1. MgN3Y3 (space group P4/mmm, No. 123), (001) surface plane: DFT-r2SCAN specific surface energy 0.78 J/m2
2. Ba3CCsF4N5 (space group Cmme, No. 67): G0W0 from r²SCAN theoretical G0W0 band gap 5.62 eV
3. La2WO6 (space group P212121): r²SCAN, of the electrons alone, at long wavelengths n_max − n_min 0.066, index of refraction (n) 2.071
4. AlSiTi (space group P4/nmm, No. 129): DFT-r2SCAN net spin moment 0.00 μB/atom
5. Cu6MgO8 (space group Fm-3m, No. 225): DFT-r2SCAN volume per atom 12.2 A^3/atom
6. AlPdSc (space group Pnma, No. 62): DFT-r2SCAN volume per atom 17.6 A^3/atom
7. Ti3Ag2Al4 (space group Cmmm): DFT-r2SCAN (remark: the magnetic order is undecided) largest atom-resolved magnetic moment 0.40 Bohr magnetons, volume magnetization μ_0M 0.08 T, Fermi-level spin polarization magnitude 13 %, energy change from FM to the most stable non-FM ordering 0.0 meV per magnetic atom
8. BH4Tl (space group F-43m, No. 216): r²SCAN+rVV10 net spin moment 0.00 μB/atom
9. SrSi7P10 (space group P1), (01-1) surface: DFT-r2SCAN specific surface energy 0.79 J/m2
10. SnTe (space group Cmcm, No. 63): rev-vdW-DF2 equilibrium crystal shape (ECS) elongation 1
11. BaF5Tl (space group R-3, No. 148): DFT-r2SCAN shear modulus of elasticity 27 GPa, E-modulus 71 GPa
12. Nb2O12Sr7 (space group R32, No. 155): DFT-r2SCAN theoretical band gap 3.91 eV
13. Ga2GeNiSr (space group I4mm, No. 107), (100) surface plane, spin-restricted: DFT-r2SCAN specific surface energy 0.95 J/m2
14. GeRu3Si2 (space group Pmma, No. 51), (001) surface plane: DFT-r2SCAN specific surface energy 0.91 J/m2
15. Al4Be2Ga2O11 (space group C2/c, No. 15), (001) surface plane: DFT-r2SCAN specific surface energy 1.70 J/m2
16. Ag3NbS4 (space group P-43m, No. 215): DFT-HSE06 theoretical band gap 2.56 eV
17. CuO4Pa (space group I4/mcm, No. 140), (001) surface plane: DFT-r2SCAN specific surface energy 0.46 J/m2
18. Cd6CuGaMg24S32 (space group P-43m, No. 215), (110) surface plane: DFT-r2SCAN specific surface energy 0.63 J/m2
19. ordered WGe1.5Si0.5 (space group P4mm, No. 99), P at infinite dilution: DFT-r2SCAN solution energy of P -0.28 eV, dissolution energy of phosphorus at saturation 0.57 eV, V(cell with one P solute) − V(pristine cell) -2.3 Å^3, excess of the dissolution enthalpy at saturation over its element-referenced value 0.85 eV
20. SbScTi (space group P4/nmm, No. 129): DFT-r2SCAN bulk modulus K 95 GPa
21. LaNi2Zn3 (space group Amm2): DFT-r2SCAN bulk modulus K 102 GPa
22. Au2N2Ti3 (space group P-3m1, No. 164): DFT-r2SCAN E_f -1.24 eV atom⁻¹
23. CuO2Pd (space group Pmmm, No. 47): DFT-r2SCAN bulk modulus K 174 GPa
24. Ag2CdS3SeSn (space group Cm, No. 8): HSE06 with spin-orbit coupling theoretical band gap 1.12 eV
25. BCuGdGe24P5Si32 (space group P1, No. 1): DFT-HSE06 theoretical band gap 0.36 eV
26. GeNi2 (space group C2/c, No. 15): DFT-r2SCAN E_f -0.24 eV atom⁻¹ [observed: GeNi2 (Pnma): formation enthalpy = -110.1 kJ/mol, or -0.3804 eV/atom]
27. CrO3Sc (space group Pnma, No. 62), (001) surface plane: DFT-r2SCAN specific surface energy 1.93 J/m2
28. CaTeF6 (space group R3m): r²SCAN0 volume per atom 18.0 A^3/atom
29. Ni2P4W (space group P-6m2, No. 187), (10-10) surface plane, spin-restricted: DFT-r2SCAN specific surface energy 1.24 J/m2
30. InN3SnZn (space group Pnnm, No. 58), (100) surface plane: DFT-r2SCAN E_vac − E_VBM 5.47 eV
31. NPt2Zr2 (space group P-3m1, No. 164), (0001) surface plane: DFT-r2SCAN specific surface energy 1.19 J/m2
32. Br3CsGe (space group Cmc2_1, No. 36): HSE06+D3 net spin moment 0.00 μB/atom